{"compound": "La5IrGe2", "space_group": "Pnma", "method": "DFT-r2SCAN", "net spin moment [μB per atom]": 0.0}
{"compound": "Ti₃VSb₂(PO₄)₆", "space_group": "R3", "method": "r2SCAN+U", "net spin moment [μB per atom]": 0.0}
{"compound": "FeSnCl₄", "space_group": "P2₁/c", "method": "r2SCAN+U+rVV10", "net spin moment [μB per atom]": 0.0}
{"compound": "Ba₃NpHf₂O₉", "space_group": "P-3m1", "method": "DFT-r2SCAN", "net spin moment [μB per atom]": 0.0}
{"compound": "Na4ScPa3Te8", "space_group": "R-3m", "method": "r2SCAN+rVV10", "net spin moment [μB per atom]": 0.0}
{"compound": "La₂Co₂Ga₂N", "space_group": "C2/m", "method": "DFT-r2SCAN", "net spin moment [μB per atom]": 0.0}
{"compound": "Na3Ac2PuSe6", "space_group": "C2/m", "method": "r2SCAN+rVV10", "net spin moment [μB per atom]": 0.4}
{"compound": "CaPuF₆", "space_group": "R-3m", "method": "r2SCAN+U", "net spin moment [μB per atom]": 0.5}
{"compound": "EuMg₂Cu₉", "space_group": "P6₃/mmc", "method": "DFT-r2SCAN", "net spin moment [μB per atom]": 0.0}
{"compound": "Cs₂LaPuSe₄", "space_group": "P2/m", "method": "r2SCAN+rVV10", "net spin moment [μB per atom]": 0.6}
{"compound": "Ce₃Os₄Ge₁₃", "space_group": "P4₂mc", "method": "DFT-r2SCAN", "net spin moment [μB per atom]": 0.0}
{"compound": "Cu2FeCl6", "space_group": "P-1", "method": "r2SCAN+U+rVV10", "net spin moment [μB per atom]": 0.0}
{"compound": "Sc₆Ga₅Sb", "space_group": "Cmmm", "method": "DFT-r2SCAN", "net spin moment [μB per atom]": 0.0}
{"compound": "Cs₂OsOCl₅", "space_group": "I4mm", "method": "r2SCAN+rVV10", "net spin moment [μB per atom]": 0.0}
{"compound": "Ca2RhF8", "space_group": "C2/m", "method": "DFT-r2SCAN", "net spin moment [μB per atom]": 0.1}
{"compound": "Li2PbPaBr8", "space_group": "P-1", "method": "r2SCAN+rVV10", "net spin moment [μB per atom]": 0.1}